Simulation summary

Crystal & Symmetry & Theory & Remark & Result \\
\hline
Pd6PtZn2 & P42/mnm & DFT (r2SCAN) & - & mean atoms-in-molecules (AIM) charge on Pd -0.13 e; mean atoms-in-molecules (AIM) charge on Pt -0.43 e; mean atoms-in-molecules (AIM) charge on Zn 0.61 e \\
Cs2Pb2S3 & P21/c & r2SCAN+rVV10 & - & me* at 3° from c 0.34 m_0; effective electron mass in the b direction 0.52 m_0; me* (3° from a*) 0.56 m_0 \\
Sr4Ru3O12 & Pmn21 & DFT (r2SCAN) & - & volumetric mass density 5.79 g/cm³ \\
hausmannite (manganomanganic oxide) & - & r2SCAN+U & - & mean atoms-in-molecules (AIM) charge on Mn 1.71 e; mean atoms-in-molecules (AIM) charge on O -1.28 e \\
V-Mo compound VMo5 & Cmmm & DFT (r2SCAN) & - & average Bader volume of V 10.8 Å³; average Bader volume of Mo 16.1 Å³ \\
ammonium tetrafluoroaluminate & P4_2/mbc & r2SCAN+rVV10 & - & B/G ratio 1.64; speed of longitudinal sound waves 6.61 km/s; vt 3.83 km/s; average sound speed v_avg 4.26 km/s; θ_Debye 635 K; minimal lattice thermal conductivity (k_min) 2.0 W/m-K \\
Sc-Mg-Zn compound Sc3MgZn8 & P3m1 & DFT (r2SCAN) & metallic, and in good metals electrons carry most of the heat & B/G ratio 1.53; speed of longitudinal sound waves 5.34 km/s; vt 3.15 km/s; average sound speed v_avg 3.49 km/s; θ_Debye 409 K; minimal lattice thermal conductivity (k_min) 1.0 W/m-K \\
Sr2AgGeSi2 & Fmmm & DFT (r2SCAN) & - & average Bader volume of Sr 19.8 Å³; average Bader volume of Ag 26.6 Å³; average Bader volume of Ge 28.6 Å³; average Bader volume of Si 25.7 Å³ \\
Ca-Pd-Sn compound Ca6Pd2Sn & Immm & DFT (r2SCAN) & - & DOS at the Fermi level (SOC included) 0.42 per eV per atom \\
La-Rh-Pt-Au compound La4RhPtAu2 & P2/m & DFT (r2SCAN) & - & Pt 5d orbital occupancy per atom 8.9; occupied Pt 5d band center relative to the Fermi level -3.71 eV; Au 5d orbital occupancy per atom 9.6; occupied Au 5d band center relative to the Fermi level -5.08 eV \\
IrAg2Ga8 & C2/m & DFT (r2SCAN) & - & Ga 4p orbital occupancy per atom 2.0; occupied Ga 4p band center relative to the Fermi level -4.13 eV \\
CsPuH2F6 & C2/c & r2SCAN shifted to the HSE06 gap & - & refractive index nearly perpendicular to (100) at a wavelength of 589 nm 1.45; principal refractive index at 589 nm (axis inclined 10° to c) 1.47; index of refraction at 10° to the b-axis for a wavelength of 589 nm 1.49 \\
Y4GePS2 & P2/m & DFT (r2SCAN) & - & CIELAB lightness 61; CIE a* 2; color parameter b* 1; CIE 1976 a,b chroma 2 \\
CsMnP2S7 & C2 & r2SCAN+rVV10 & - & density of states at the Fermi energy 0.10 per eV per atom \\
cerium yttrium iodide (CeY2I6) & C2/m & r2SCAN+rVV10 & - & me* 1.30 m_0 \\
Ti3Cr2Si3 & P63/mcm & DFT (r2SCAN) & - & plasma energy 2.53 eV; root-mean-square Fermi velocity 2.45 ×10⁵ m/s; ρ0 × λ 19.7 ×10⁻¹⁶ Ω m²; minimum plasma energy ħω_p 1.14 eV; ħω_p (max) 4.08 eV; ρλ along the most favorable axis 7.89 ×10⁻¹⁶ Ω m² \\